First-principles data

[MACE-MPA-0 (machine-learned potential)] YInGa₄Sc₂N₈ (I4̄m2): bulk modulus = 111 GPa
[DFT-PBE] TiSnSe₂S₂, freestanding sheet: mean NN distance = 2.544 angstrom, vertical height h between the lowest and highest atoms = 3.253 angstrom, lattice constant a = 3.578 angstrom, lattice parameter b = 6.507 angstrom, average distance between S and its 3 nearest neighbours = 2.520 angstrom, average distance between Se and its 3 nearest neighbours = 2.672 angstrom
[PET-OMat-S (machine-learned potential)] fluorite-type strontium dichloride, (111) face, film 8.0 angstroms in thickness: surface energy σ = 0.17 J m⁻²
[DFT-r2SCAN] Hf₃CN₂ (I4/mmm), (110) face, film 11.4 angstroms in thickness: density of states within about 0.2 eV of the Fermi energy = 0.231 states/eV per atom
[DFT-PBE] cubic perovskite potassium trifluoronickelate, Fe(Ni), sublattice concentration 1/6: lattice constant a = 4.076 angstrom, mean distance between the dopant and its 6 nearest neighbours = 2.038 angstrom, ΔV_atom/V_atom = 1.429 %
[DFT-PBE] Ti₃NbN₄ (P4/mmm), V(N)[0] (next to 1 Nb and 5 Ti), periodic cell with 32 atoms: density of states within about 0.4 eV of the Fermi energy = 0.456 states/eV per atom
[PET-OMAD-S (machine-learned potential)] RbBa₂PCl₂ (P6̄m2): bulk modulus = 26 GPa
[DFT-PBEsol] hexagonal trisodium antimonide: ΔH_f = -0.43 eV atom⁻¹; vs observed: formation enthalpy = -219.5 kJ/mol (298 K)